We ran HSE12s on InZn<sub>2</sub> [R-3m] and found that its theoretical E<sub>gap</sub> is 0.00 eV.
When cadmium sulfide [R3m] is calculated with DD-RSH-CAM, the theoretical E<sub>gap</sub> is 2.66 eV. In experiments on CdS (phase not stated), the band gap is 2.4 eV (bulk crystal).
We ran HSE06 hybrid DFT on CsRb2KH4 [Cmmm] and found that its theoretical E<sub>gap</sub> is 3.56 eV.
When ordered Zn<sub>0.75</sub>Hg<sub>0.25</sub>S<sub>0.25</sub>Se<sub>0.5</sub>Te<sub>0.25</sub> [Pmm2] is calculated with PBE0, the theoretical E<sub>gap</sub> is 2.06 eV.
We ran PBEsol+D3(BJ) on CdSnTe<sub>4</sub>Zn<sub>2</sub> [I-4] (uniaxial strain ε = -1.5% along [001]) and found that its theoretical E<sub>gap</sub> is 0.36 eV.
We ran r2SCAN meta-GGA on Nb8Ag [I4/mmm] (+0.5% biaxial strain in the (001) plane) and found that its theoretical E<sub>gap</sub> is 0.00 eV.
We ran HSE06 hybrid DFT on GaGeMn [P4/nmm] (-2.4% strain along [100], no Poisson relaxation) and found that its theoretical E<sub>gap</sub> is 0.00 eV.
We ran r2SCANh on SrTe<sub>4</sub>Y<sub>2</sub> [P2/m] and found that its theoretical E<sub>gap</sub> is 1.53 eV.